DFT results

Q: What does DFT-PBEsol give for PdAl₂Si₂ (#164)?
A: The density of states within about 0.2 eV of the Fermi level is 0.303 states/eV per atom.

Task: estimate the LDA (VWN) result for TaTi2C2N (P-3m1).
Answer: density of states within about 0.2 eV of the Fermi level 0.354 states/eV per atom

Q: What does DFT (LDA) give for beta-LiPb?
A: The density of states within about 0.2 eV of the Fermi level is 0.337 states/eV per atom and the mean Fermi velocity is 14.14 10⁵ m/s.

Q: What does AM05 give for fluorite-type PtAl₂?
A: The density of states within about 0.2 eV of the Fermi level is 0.391 states/eV per atom, the mean Fermi velocity is 9.952 10⁵ m/s, the shear modulus (Hill average) is 41.33 GPa, the Young's modulus (Hill average) is 112.9 GPa, the elastic constant C11 is 186.3 GPa and the elastic constant C12 is 117.0 GPa.

Q: What does DFT-PBE give for LaAg₃Si₂ (#191) (on the lattice of LaRu3Si2) (remark: doubtful)?
A: The density of states within about 0.2 eV of the Fermi level is 0.294 states/eV per atom.

Q: What does DFT-PBEsol give for TiHf₃C₃N (#160)?
A: The density of states within about 0.2 eV of the Fermi level is 0.194 states/eV per atom.

Task: estimate the r2SCAN+D4 result for CsBi₂ (#227) (remark: doubtful).
Answer: density of states within about 0.2 eV of the Fermi level 0.690 states/eV per atom

Task: estimate the DFT-PBEsol result for RhPtCu2 (P4/mmm).
Answer: density of states within about 0.2 eV of the Fermi level 1.392 states/eV per atom, mean Fermi velocity 2.590 10⁵ m/s, spin polarisation near the Fermi level -23.84 %, largest spin moment on one atom 0.541 μB, Drude plasma energy (mean over directions) 5.838 eV and Drude plasma energy (in the basal plane) 5.787 eV

Task: estimate the DFT-PBEsol result for Hf2ZrWSi4 (Pmmm) (at 12 GPa).
Answer: density of states within about 0.2 eV of the Fermi level 0.528 states/eV per atom

Task: estimate the DFT-PBEsol result for MoSb₂ (#58).
Answer: density of states within about 0.2 eV of the Fermi level 0.855 states/eV per atom

Task: estimate the DFT-PBEsol result for ZrVN₂ (#166).
Answer: density of states within about 0.2 eV of the Fermi level 0.487 states/eV per atom and mean Fermi velocity 4.478 10⁵ m/s

Q: What does DFT-PBEsol give for SrZrPt₄ (#216) (+1.5% biaxial strain in the (110) plane, other dimensions held)?
A: The density of states within about 0.2 eV of the Fermi level is 0.510 states/eV per atom, the energy relative to the unstrained cell is 8.574 meV/atom and the mean in-plane stress, positive in tension is 4.453 GPa.

Q: What does optB88-vdW give for 1T-GeSe2 (P-3m1) (on the lattice of SnSe2) (remark: doubtful)?
A: The density of states within about 0.2 eV of the Fermi level is 0.368 states/eV per atom.

Task: estimate the PBE+D3(BJ) result for WTiSSe₃ (#156) (-3% biaxial strain in the (0001) plane).
Answer: density of states within about 0.2 eV of the Fermi level 0.274 states/eV per atom, energy relative to the unstrained cell 23.20 meV/atom and mean in-plane stress, positive in tension -6.027 GPa

Task: estimate the DFT-PBE result for TiTaC₂ (#123).
Answer: density of states within about 0.2 eV of the Fermi level 0.301 states/eV per atom, mean Fermi velocity 6.729 10⁵ m/s, Drude plasma energy (mean over directions) 6.188 eV, Drude plasma energy (in the basal plane) 6.198 eV, Drude plasma energy (along c) 6.169 eV and resistivity times mean free path, ρλ (mean over directions) 9.486 10⁻¹⁶ Ω m²

Task: estimate the DFT-r2SCAN result for Ag₂Pb (#225) (on the lattice of Mg2Pb).
Answer: density of states within about 0.2 eV of the Fermi level 0.422 states/eV per atom and mean Fermi velocity 9.766 10⁵ m/s

Task: estimate the WC result for FeNiB2 (Amm2) (+2.25% shear strain between [001] and [010]).
Answer: density of states within about 0.2 eV of the Fermi level 0.448 states/eV per atom, mean Fermi velocity 3.052 10⁵ m/s, spin polarisation near the Fermi level 6.58 % and largest spin moment on one atom 0.945 μB

Task: estimate the SCAN result for PtNiGe₂ (#11) (+1% biaxial strain in the (001) plane).
Answer: density of states within about 0.2 eV of the Fermi level 0.328 states/eV per atom

Q: What does LDA (VWN) give for collapsed tetragonal CaFe₂As₂ (#139) (-1.6% biaxial strain in the (110) plane)?
A: The density of states within about 0.2 eV of the Fermi level is 0.479 states/eV per atom.

Q: What does LAK give for tetragonal WSi₂ (+2.4% uniaxial strain along [110], other dimensions held)?
A: The density of states within about 0.2 eV of the Fermi level is 0.067 states/eV per atom.

Task: estimate the PW91 result for Au₂Br₃ (#167).
Answer: density of states within about 0.2 eV of the Fermi level 0.826 states/eV per atom

Q: What does LAK give for Y₃Sc₃FeSb₂ (#38) (+2% uniaxial strain along [010])?
A: The density of states within about 0.2 eV of the Fermi level is 0.901 states/eV per atom.

Q: What does DFT-PBE give for FeZnPBr (Pm) (+1.6% biaxial strain in the (100) plane, other dimensions held)?
A: The density of states within about 0.2 eV of the Fermi level is 0.646 states/eV per atom, the largest spin moment on one atom is 2.759 μB, the energy relative to the unstrained cell is 3.119 meV/atom and the mean in-plane stress, positive in tension is 1.768 GPa.

Q: What does optB86b-vdW give for GaTe (#194) (on the lattice of GaSe)?
A: The density of states within about 0.2 eV of the Fermi level is 0.049 states/eV per atom.